PBEsol ΔSCF on r²SCAN+rVV10 geometries run on hydroxylated monoclinic HfO2(-111) surface (2.3 terminal OH/nm², 2.3 bridging OH/nm²), surface Hf atom (bonded to 6 O, and to N of the adsorbate; 1.8 Å below the adsorbate-free surface's top heavy atom) beside the adsorbed product of the step O-Hf(C5H5)(NMe2)2* + H2O → O-Hf(C5H5)(NMe2)(OH)* + HNMe2 (earlier: HfCp(NMe2)3 binds at O-H and loses NMe2 as HNMe2), at a coverage of 0.76/nm² (remark: its lab check passed, but had no case like this; its calibration, in a metal, may not carry over; the product may have lower forms; less sure for a transition metal in a compound) finished: Hf 4f7/2 BE (vs. E_vac of the adsorbate-free surface, one-point calibration to experiment) = 21.00 eV